Calculated properties

r2SCAN run on ScFe₂B₂C [I4/mmm, no. 139] finished: mean Bader effective charge QB of Sc = 1.77 e, mean Bader effective charge QB of Fe = 0.18 e, mean Bader effective charge QB of B = 0.25 e, mean Bader effective charge QB of C = -2.63 e
r2SCAN+U run on Ba4Fe3O10 [Cmce] finished: average atomic basin volume of barium from Bader analysis = 22.7 Å^3, average atomic basin volume of iron from Bader analysis = 6.8 Å^3, average atomic basin volume of oxygen from Bader analysis = 13.1 Å^3
r2SCAN run on K₂GaB₅O₁₀·4H₂O [C222₁, no. 20] finished: mean Bader effective charge QB of K = 0.90 e, mean Bader effective charge QB of Ga = 2.01 e, mean Bader effective charge QB of H = 0.60 e, mean Bader effective charge QB of B = 2.42 e, mean Bader effective charge QB of O = -1.48 e
r2SCAN run on Sc₂SnS₄ [Cmcm, no. 63] finished: mh* (∥ a) = 0.37 mₑ, b-axis hole effective mass = 0.46 mₑ, hole mass parallel to the c-axis = 1.5 mₑ
r2SCAN run on Y₂Ru₃RhSi₄ [P4̄m2, no. 115] finished: interband ε2 at 3 eV = 8.8, interband ε2 at 5 eV = 8.4
r2SCAN run on Ti₂NbGa [P4/mmm, no. 123] finished: first-neighbor distance r(Ti–Ga) = 2.79 Å, first-neighbor distance r(Ti–Nb) = 2.79 Å
HSE06 run on NaBaYCl₆ [P3̄1c, no. 163] finished: calculated bandgap = 6.69 eV
r2SCAN run on Sr₂Pt₄Sn₃Sb [P4̄m2, no. 115] finished: interband ε2 at 0.5 eV = 51, interband ε2 at 0.75 eV = 42, interband ε2 at 1 eV = 35, interband ε2 at 1.25 eV = 33, interband ε2 at 1.5 eV = 22, interband ε2 at 2 eV = 13